DFT results

Crystal & Symmetry & Functional & Average DOS within approximately ±0.4 eV of the Fermi level [states/eV per atom] \\
\hline
Nb2SiC & P63/mmc & WC & 0.373 \\